compound; space group; theory; single-crystal elastic constant C44 [GPa]
Ni2Ag3Cu11; P3m1; EAM (force field); 23.02